{"formula": "tetragonal La₂Pd₂O₅ (110) on cubic AlP (110)", "xc": "r2SCAN+rVV10", "interfacial work of separation [J/m^2]": 1.32, "minimum interfacial distance [Å]": 1.67, "interface dipole potential step ΔV [eV]": -1.73}